[r²SCAN+rVV10] hydrogen-terminated germanium (100)-(2×1) with one hydrogen atom at each end of every dimer, band of the N-C stretch of CH3 bonded to N (mixed with the C-C stretch of CH3 bonded to C; skeletal bend at Hf bonded to Ge and three N; the lower in wavenumber of 2 such; 3 modes per cell) at the reacting site after the step Ge-H* + Hf(NEtMe)4 → Ge-Hf(NEtMe)3* + HNEtMe, cell area 1.3 nm² (remark: the product may have lower forms): harmonic vibrational frequency of the band's lowest mode = 992 cm^-1, harmonic wavenumber of the highest mode in the band = 1031 cm^-1, harmonic vibrational wavenumber for light polarised along the surface normal = 995 cm^-1, harmonic vibrational wavenumber for polarisation in the surface plane = 1019 cm^-1
[r²SCAN+rVV10] amorphous Al2O3 surface model (OH coverage = 7.2 nm⁻²), band of the antisymmetric Si-C stretch of CH3 bonded to Si (mixed with the rock of CH3 bonded to Si; 2 modes per cell) at the reacting site after the step O-H* + SiMe3(NMe2) → O-SiMe3* + HNMe2, cell area 1.1 nm² (remark: such values missed their lab check in r2SCAN+rVV10; one small patch, and a learned potential made the glass; the product may have lower forms): harmonic vibrational frequency of the band's lowest mode = 679 cm^-1, harmonic wavenumber of the highest mode in the band = 685 cm^-1
[r²SCAN+rVV10] AlN(10-10) fully covered with Al–NH2 and N–H groups (one adsorbate per top-layer Al or N), band of the antisymmetric C-H stretch of CH3 bonded to N (mixed with the C-H stretch of CH3 bonded to N; the lower in wavenumber of 2 such; 5 modes per cell) at the reacting site after the step N-H* + Hf(NMe2)4 → N-Hf(NMe2)3* + HNMe2, cell area 0.9 nm² (remark: noisy force constants; the product may have lower forms): harmonic vibrational frequency of the band's lowest mode = 2917 cm^-1, harmonic wavenumber of the highest mode in the band = 2962 cm^-1, harmonic vibrational wavenumber for light polarised along the surface normal = 2924 cm^-1, harmonic vibrational wavenumber for polarisation in the surface plane = 2930 cm^-1
[r²SCAN+rVV10] silicon (100)-(2×1) surface with one OH group and one hydrogen atom per dimer and the groups lined up on one side of the row, band of the bend of SiH bonded to three Si (2 modes per cell) at the reacting site after the step O-H* + HfCl4 → O-HfCl3* + HCl, cell area 1.2 nm² (remark: the product may have lower forms): harmonic vibrational frequency of the band's lowest mode = 594 cm^-1, harmonic wavenumber of the highest mode in the band = 617 cm^-1
[r²SCAN+rVV10] hydroxylated α-cristobalite SiO2(101) (single silanols, 4.9 OH/nm²), band of the bend of CH bonded to two C and Ru (mixed with the C-C stretch of CH bonded to two C and Ru; the 4th highest in wavenumber of 5 such; 2 modes per cell) at the reacting site after the step O-H* + RuCp2 → O-Ru(C5H5)* + CpH, cell area 1.6 nm² (remark: such values missed their lab check in r2SCAN+rVV10; the product may have lower forms): harmonic vibrational frequency of the band's lowest mode = 989 cm^-1, harmonic wavenumber of the highest mode in the band = 1011 cm^-1
[r²SCAN+rVV10] (0001) face of beta-Si3N4 carrying 6.0 NH2 sites and 6.0 NH sites per nm², band of the antisymmetric C-H stretch of CH3 bonded to O (mixed with the symmetric C-H stretch of CH3 bonded to C; 2 modes per cell) at the reacting site after the step N-H* + Hf(MeCp)2Me(OMe) → N-Hf(MeCp)2(OMe)* + CH4, cell area 1.5 nm² (remark: such values missed their lab check in r2SCAN+rVV10; the product may have lower forms): harmonic vibrational frequency of the band's lowest mode = 3008 cm^-1, harmonic wavenumber of the highest mode in the band = 3034 cm^-1, harmonic vibrational wavenumber for light polarised along the surface normal = 3026 cm^-1, harmonic vibrational wavenumber for polarisation in the surface plane = 3011 cm^-1
[r²SCAN+rVV10] Ru(0001), with a full layer of H in fcc hollows, band of the in-plane vibration of H bonded to three Ru (the lower in wavenumber of 2 such; 26 modes per cell), cell area 1.0 nm² (remark: such values missed their lab check in r2SCAN+rVV10): harmonic vibrational frequency of the band's lowest mode = 826 cm^-1, harmonic wavenumber of the highest mode in the band = 908 cm^-1
[r²SCAN+rVV10] hydroxylated monoclinic HfO2(-111), with 2.3 terminal OH and 2.3 bridging OH per nm², band of the antisymmetric deformation of CH3 bonded to Si (6 modes per cell) at the reacting site after the step O-H* + SiMe3(NMe2) → O-SiMe3* + HNMe2, 1.3 nm² cell (remark: such values missed their lab check in r2SCAN+rVV10; the product may have lower forms): harmonic vibrational frequency of the band's lowest mode = 1423 cm^-1, harmonic wavenumber of the highest mode in the band = 1456 cm^-1, harmonic vibrational wavenumber for light polarised along the surface normal = 1452 cm^-1, harmonic vibrational wavenumber for polarisation in the surface plane = 1433 cm^-1
[r²SCAN+rVV10] hydroxylated m-ZrO2(-111) surface at a bridging OH coverage of 4.5 nm⁻², band of the antisymmetric deformation of CH3 bonded to Si (6 modes per cell) at the reacting site after the step O-H* + SiMe3(NMe2) → O-SiMe3* + HNMe2, cell area 1.3 nm² (remark: such values missed their lab check in r2SCAN+rVV10; the product may have lower forms): harmonic vibrational frequency of the band's lowest mode = 1427 cm^-1, harmonic wavenumber of the highest mode in the band = 1461 cm^-1
[r²SCAN+rVV10] GaN(10-10) fully covered with Ga–OH and N–H groups (one adsorbate per top-layer Ga or N), band of the torsion of OH bonded to Ga (mixed with the skeletal bend at NH bonded to three Ga; 6 modes per cell), cell area 1.0 nm² (remark: less sure, as it couples to atoms that were held): harmonic vibrational frequency of the band's lowest mode = 486 cm^-1, harmonic wavenumber of the highest mode in the band = 502 cm^-1